Computed values

In3NP2 in Pm, monoclinic / r2SCAN / mean nearest-neighbour (NN) separation for indium: 2.258 Å